{"compound": "TaAs", "system": "film, in (100) orientation,, ca. 9 Å thick, outermost arsenic exchanged for germanium", "method": "PBE", "avg. NN distance r_NN [angstrom]": 2.593, "thickness t measured between outermost atomic centres [angstrom]": 7.312, "nearest-neighbor distance between a substituted site and the rest of the film [angstrom]": 2.618}
{"compound": "CdSn₅O₆", "space_group": "No. 6", "system": "freestanding sheet, number of layers: 1", "method": "PBE+D3(BJ)", "avg. NN distance r_NN [angstrom]": 2.189, "thickness t measured between outermost atomic centres [angstrom]": 2.389, "cell length a [angstrom]": 4.199, "lattice constant b [angstrom]": 10.80}
{"compound": "L21 Ni₂MnSn(110) slab", "system": "slab thickness = 8.6 Å", "method": "PBE", "avg. NN distance r_NN [angstrom]": 2.543, "separation of the film's two opposite outermost atomic planes [angstrom]": 7.036, "minimum distance between any two atoms [angstrom]": 2.491}
{"compound": "HfZr₂N₃(110) slab", "space_group": "No. 139", "system": "slab thickness = 9.2 Å", "method": "PBE", "avg. NN distance r_NN [angstrom]": 2.212, "separation of the film's two opposite outermost atomic planes [angstrom]": 7.019, "minimum distance between any two atoms [angstrom]": 2.118}
{"compound": "MoSeTe", "space_group": "No. 186", "system": "freestanding sheet, 2-layer", "method": "r2SCAN+rVV10", "avg. NN distance r_NN [angstrom]": 2.602, "thickness t measured between outermost atomic centres [angstrom]": 10.30, "avg. interlayer spacing [angstrom]": 6.840}
{"compound": "Ti", "system": "film, in (10-10) orientation,, ca. 13 Å thick, outermost titanium exchanged for tantalum", "method": "LDA", "avg. NN distance r_NN [angstrom]": 2.663, "thickness t measured between outermost atomic centres [angstrom]": 11.28, "nearest-neighbor distance between a substituted site and the rest of the film [angstrom]": 2.781}
{"compound": "anatase-type ZrO2", "space_group": "I41/amd", "system": "(001) surface, 5.4 Å film", "method": "PBE", "avg. NN distance r_NN [angstrom]": 2.084, "separation of the film's two opposite outermost atomic planes [angstrom]": 3.732, "minimum distance between any two atoms [angstrom]": 2.079}
{"compound": "YbBiSb", "space_group": "Amm2", "system": "(010) surface, 9.1 Å film", "method": "PBE", "avg. NN distance r_NN [angstrom]": 3.133, "separation of the film's two opposite outermost atomic planes [angstrom]": 7.295, "minimum distance between any two atoms [angstrom]": 3.025}